First-principles data

crystal  case  functional  remark  ΔGRC relative to isolated reactants (T = 25 °C) [kJ mol⁻¹]  first transition-state free energy referenced to the reactants at infinite separation (silicon–oxygen bond formation, 25 °C) [kJ mol⁻¹]  free-energy difference at 25 °C (first intermediate, an adduct, minus separated reactants) [kJ mol⁻¹]  Gibbs free energy of TS2 (Si–Si bond cleavage) relative to the separated reactants at 25 °C [kJ mol⁻¹]  free energy of intermediate 2, with the bond cleaved and a new group on the centre, relative to the isolated reactants at 25 °C [kJ mol⁻¹]  Gibbs free energy of TS3 (H transfer) relative to the separated reactants at 25 °C [kJ mol⁻¹]
OH⁻ attack in aqueous solution that breaks the Si–Si bond of SiH-Si below the dimer of a nine-atom Si(100) cluster passivated with hydrogen  3 additional explicit water molecules, 1 M etchant, associative mechanism  ωB97M-V/C-PCM//B3LYP-D4  this method missed its lab check  39.3  44.6  24.1  41.1  20.7  28.8